With LAK on r²SCAN geometries, we obtain for an In atom (bonded to 6 O; 3.04 Å from the defect) at interstitial H (charge +1; as a hydroxyl; nearest metals Zn at 2.4 Å, Ga at 2.5 Å, Ga at 2.5 Å, In at 2.6 Å and In at 3.0 Å) in InGaZnO4 (amorphous, low density, 5.53 g/cm³) (remark: such values missed their lab check, which had only other elements; a learned potential made the glass) a nuclear quadrupole interaction constant C_Q(¹¹⁵In) of 144 MHz.